Simulation summary

With GGA-PBE, we obtain for tetragonal Pb$_{2}$ZrNbO$_{6}$ (lead zirconium niobium oxide) [P4/mmm] a density of states within about 0.2 eV of the Fermi energy of 0.375 states/eV per atom.

With GGA-PBEsol, we obtain for rhombohedral Sn$_{2}$GeSi$_{7}$ [R3m] (biaxial ε$_{∥}$ = +1.5%, (0001) plane) a density of states within about 0.2 eV of the Fermi energy of 0.077 states/eV per atom, an elastic strain energy of 4.817 meV/atom and a ⟨σ$_{∥}$⟩ (tension positive) of 2.292 GPa.